Simulation summary

Q: What does optPBE-vdW give for SnSc2O2 in I4/mmm?
A: The density of states N(E) averaged over approximately EF ± 0.4 eV is 0.182 states/eV per atom.

Task: estimate the r2SCAN+D3(BJ)-ATM result for ordered Mg0.5Cd0.25Zn0.25O in Cm (+1% (001) biaxial strain).
Answer: theoretical minimum direct band gap 1.902 eV

Q: What does mBEEF give for Mo5W2Zr in I4/mmm?
A: The theoretical band gap is 0.00 eV.

Task: estimate the PET-OMat-S (machine-learned potential) result for SrSnS2 in R-3m.
Answer: polycrystalline shear modulus in the Voigt-Reuss-Hill approximation 28.78 GPa, Young's modulus (Voigt–Reuss–Hill average) 72.53 GPa, elastic stiffness c11 84.69 GPa, elastic stiffness c12 27.45 GPa, elastic stiffness c13 37.64 GPa and elastic stiffness c33 78.86 GPa